According to r²SCAN, δ3-MoN has a density of states within about 0.4 eV of the Fermi level of 0.374 states/eV per atom.
At the PBE level, CaCuF4 (space group I4/mcm) shows a largest spin moment on one atom of 0.716 μB.
At the r²SCAN level, a (11-20)-oriented surface of ZrWN2 (space group P-6m2) (3.6 Å film) (remark: doubtful: it includes the strain energy of another functional's geometry) shows a surface energy of 1.38 J/m2.
According to HSE06@PBE, SnZnSe2 (space group R3m) has a theoretical smallest direct gap of 0.753 eV.
According to PBEsol, a B-for-N substitution (B_N) in Ti2AlN MAX phase (1 in 8) has a substitution energy of 3.21 eV.
At the r²SCAN level, a (100)-oriented surface of Si4C (space group I-4m2) (5.3 Å film) (remark: doubtful: the cells may differ in a second way, such as a distortion that only some of them made, so their differences needn't come from the stated change) shows a work function of 5.19 eV.
According to PET-OMat-S (machine-learned potential), the neutral C vacancy (V_C) (site 1 of 2) in SnC (space group P6_3mc) (32-atom cell, C-rich) has a formation energy of 0.33 eV.
At the rev-vdW-DF2 level, a freestanding sheet of TlGaSeTe (space group R3m) (1 layer) (remark: doubtful) shows an ionization potential of 6.29 eV.